DFT results

Ti5VCo4 (P4/mmm) | DFT (r2SCAN) | volume 14 A^3/atom
LiVN2 (I-42d) | DFT (r2SCAN) | volume 11 A^3/atom
Cs3Hg2CdCl9 (P-3m1) | r2SCAN+rVV10 | electron band mass 0.20 m0
Y2Si(PO4)2(P2O7) (P21212) | r2SCAN+SOC | r2SCAN band gap with spin-orbit coupling 6.42 eV
Ti6RhPd5 (Immm) | DFT (r2SCAN) | partial DOS of Ti 3d states at EF per eV and Ti atom 1.12 | partial DOS of Rh 4d states at EF per eV and Rh atom 0.28 | partial DOS of Pd 4d states at EF per eV and Pd atom 0.22
TaFe2Pt8 (C2/m) | DFT (r2SCAN) | ρ × λ (worst axis) 21.6 ×10⁻¹⁶ Ω m² | degree of spin polarization of the current 12 %
HfTaN (C2/m) | DFT (r2SCAN) | magnitude of the Ta quadrupole coupling constant 497 MHz | highest NQR transition frequency for Ta 106 MHz | nitrogen electric field gradient (Vzz) -0.39 ×10²¹ V/m² | electric field gradient asymmetry η at the nitrogen nucleus 0.50 | magnitude of the N quadrupole coupling constant 0.194 MHz | highest NQR transition frequency for N 0.170 MHz
Ti3VO8 (C222) | r2SCAN+U | formation energy per atom -3.0 eV atom⁻¹
Sr3PdIrO6 (C2/c) | DFT (r2SCAN) | energy above the convex hull 7 meV per atom | cohesive energy 5.15 eV atom⁻¹ | theoretical density 6.99 g/cm³ | spin-orbit-corrected formation energy per atom -2.099 eV atom⁻¹
Cr3SiB4 (Pmmm) | DFT (r2SCAN) | silicon electric field gradient (Vzz) -1.17 ×10²¹ V/m² | electric field gradient asymmetry η at the silicon nucleus 0.43
Y3IrAgAuIn3 (P-6) | DFT (r2SCAN) | hyperbolic bandwidth 0.00 eV | mean imaginary part of the interband dielectric function from 800 to 2500 nm 30
CeAc2PaN4 (P2/m) | DFT (r2SCAN) | total magnetic moment per atom 0.0 μB/atom